{"compound": "PdMn3N", "space_group": "P-4m2, no. 115", "system": "in the unit cell of Mn3AgN", "method": "DFT (r2SCAN)", "magnetic moment [μB/atom]": 0.00}